Simulation summary

Crystal, Symmetry, Theory, Calculated Eg [eV]
cubic caesium hexafluorohafnate (Cs2HfF6), "Fm-3m, No. 225", DFT-HSE06, 9.48
tetragonal CsAgMoS4, "I-4, No. 82", DD-r2SCANH with spin-orbit coupling, 2.78